{"compound": "TiSi (titanium monosilicide)", "space_group": "#65", "system": "(100)-oriented surface, 5.4 Å film", "method": "MACE-MPA-0 (machine-learned potential)", "surface energy [J/m^2]": 1.71}
{"compound": "Ga2AlB2P5", "space_group": "#160", "system": "(11-20)-oriented surface, 3.6 Å film", "method": "PBE+D3(BJ)", "remark": "doubtful: it includes the strain energy of another functional's geometry", "surface energy [J/m^2]": 0.76}
{"compound": "MgZnO2", "space_group": "#156", "system": "(11-20)-oriented surface, 4.9 Å film", "method": "GGA-PBEsol", "surface energy [J/m^2]": 1.28}
{"compound": "L11 PtPd", "space_group": "#166", "system": "(11-20)-oriented surface, 9.6 Å film", "method": "GGA-PBE", "remark": "doubtful: it includes the strain energy of another functional's geometry", "surface energy [J/m^2]": 1.77}